Computed values

Hf5Ta [P-62m] by LDA (VWN) => near-Fermi-level density of states (DOS, window half-width ≈ 0.2 eV) 1.295 states/eV per atom
titanium iridium germanide TiIrGe [P-6m2] by LAK => near-Fermi-level density of states (DOS, window half-width ≈ 0.2 eV) 0.656 states/eV per atom, mean Fermi velocity ⟨vF⟩ 4.261 10⁵ m/s
SrMgPt4Sn2 intermetallic [R-3m] by PBEsol => near-Fermi-level density of states (DOS, window half-width ≈ 0.2 eV) 0.350 states/eV per atom
AuCu3Sn4 intermetallic [C2/m], -2.4% biaxial strain parallel to (100) by LDA => near-Fermi-level density of states (DOS, window half-width ≈ 0.2 eV) 0.318 states/eV per atom
strontium cobalt germanide Sr2CoGe [R3m], -1% uniaxial strain parallel to [0001] by HSE06 => near-Fermi-level density of states (DOS, window half-width ≈ 0.2 eV) 0.801 states/eV per atom
Te2Se [P-3m1] by rev-vdW-DF2 (remark: doubtful) => near-Fermi-level density of states (DOS, window half-width ≈ 0.2 eV) 0.363 states/eV per atom
RuRhCo2Al4 [I4/mmm], +1.5% biaxial strain in the (001) plane, other dimensions held by PBEsol => near-Fermi-level density of states (DOS, window half-width ≈ 0.2 eV) 0.303 states/eV per atom, E_strained − E_unstrained 7.987 meV atom⁻¹, mean in-plane stress σ∥ (positive = tensile) 6.691 GPa
Ti3Sn intermetallic [Pmmn], -1% uniaxial strain parallel to [001] by PBEsol => near-Fermi-level density of states (DOS, window half-width ≈ 0.2 eV) 1.093 states/eV per atom, E_strained − E_unstrained 1.092 meV atom⁻¹, uniaxial stress (tension positive) -1.768 GPa
Zr3Fe2Cu [Cmmm], +2% biaxial strain in the (001) plane by PBEsol => near-Fermi-level density of states (DOS, window half-width ≈ 0.2 eV) 0.690 states/eV per atom, E_strained − E_unstrained 9.991 meV atom⁻¹, mean in-plane stress σ∥ (positive = tensile) 5.171 GPa
Ta5Ag3 intermetallic [C2/m], +1.6% biaxial strain parallel to (010) by PBEsol => near-Fermi-level density of states (DOS, window half-width ≈ 0.2 eV) 0.849 states/eV per atom, E_strained − E_unstrained 7.483 meV atom⁻¹, mean in-plane stress σ∥ (positive = tensile) 4.396 GPa
nickel cobalt germanide NiCo6Ge [P-6m2] by LDA => near-Fermi-level density of states (DOS, window half-width ≈ 0.2 eV) 1.308 states/eV per atom, spin polarization near the Fermi level -62.47 %, largest local magnetic moment (spin contribution) 1.331 μ_B
MoIr3Co2 intermetallic [P-6m2], fixed MoCu3Co2 cell by r2SCAN => near-Fermi-level density of states (DOS, window half-width ≈ 0.2 eV) 0.703 states/eV per atom, spin polarization near the Fermi level -26.62 %, largest local magnetic moment (spin contribution) 1.913 μ_B